Simulation summary

DFT (r2SCAN) predicts that tetragonal Bi3O4Br (space group #123) has a theoretical widest gap near the Fermi level of 1.357 eV and a theoretical gap between filled and empty levels of 1.357 eV.

hybrid DFT (HSE06) gives the Ge_{Al} defect in orthorhombic InGa3Al2N6 (space group #21) (site fraction 1/4) a theoretical widest gap near the Fermi level of 2.517 eV and a theoretical gap between filled and empty levels of 0.000 eV.

DFT (LDA) predicts that the neutral V_{Se} defect (site 1 of 3) in hexagonal ordered GaSe0.75S0.25 (space group #187) (48-atom host supercell) has a theoretical widest gap near the Fermi level of 0.432 eV and a theoretical gap between filled and empty levels of 0.432 eV.

r2SCAN+D3(BJ)-ATM predicts that Se substituting for O (next to 4 Y) in Y6MoO12 (space group R-3) (1 in 36) has a theoretical widest gap near the Fermi level of 1.703 eV and a theoretical gap between filled and empty levels of 1.703 eV.

HISS gives the Br_{I} defect (3-fold site) in SrI2-type europium(II) iodide (site fraction 1/16) a theoretical widest gap near the Fermi level of 4.005 eV, a theoretical gap between filled and empty levels of 4.005 eV, a net spin moment of the cell of 56 μB and a largest spin moment on one atom of 6.983 μB.

hybrid DFT (HSE06) predicts that Cd2Zn5S5Se2 (space group R3m) has a theoretical widest gap near the Fermi level of 2.433 eV and a theoretical gap between filled and empty levels of 2.433 eV.

hybrid DFT (HSE06) predicts that tetragonal K4RhO5 (space group #79) has a theoretical widest gap near the Fermi level of 2.069 eV, a theoretical gap between filled and empty levels of 2.069 eV and a largest spin moment on one atom of 1.313 μB.

hybrid DFT (HSE06) predicts that the neutral V_{S} defect (2-fold site) in monoclinic Tl2Sn2S3 (space group #15) (28-atom host supercell) has a theoretical widest gap near the Fermi level of 0.645 eV and a theoretical gap between filled and empty levels of 0.645 eV.

hybrid DFT (HSE06) gives the Cl_{I} defect (next to 2 Mg and 1 Sr) in a sheet of SrMg2I6 (site fraction 1/18) a theoretical widest gap near the Fermi level of 4.561 eV and a theoretical gap between filled and empty levels of 4.561 eV.

r2SCANh gives the O_{F} defect in scheelite-type lithium scandium tetrafluoride (site fraction 1/16) (remark: doubtful) a theoretical widest gap near the Fermi level of 3.747 eV.

hybrid DFT (HSE06) predicts that the Sb_{Te} defect in orthorhombic ordered ZnS0.75Te0.25 (space group #38) (site fraction 1/4) (remark: doubtful: a hybrid seldom loses a moment, so this one has probably kept a false state from its start) has a theoretical widest gap near the Fermi level of 0.724 eV, a theoretical gap between filled and empty levels of 0.000 eV, a net spin moment of the cell of 0.000 μB and a largest spin moment on one atom of 0.000 μB.

hybrid DFT (HSE06) gives a neutral Al interstitial in In3Al3PAs5 (space group P1) (36-atom cell) a theoretical widest gap near the Fermi level of 0.721 eV and a theoretical gap between filled and empty levels of 0.000 eV.